Calculated properties

1. HAuO$_{2}$ (Pnnm, No. 58), under an applied pressure of 10 GPa: revPBE+D3(BJ) (remark: doubtful: it includes the strain energy of another functional's geometry) enthalpy relative to the Pmn21 phase 1.680 meV per atom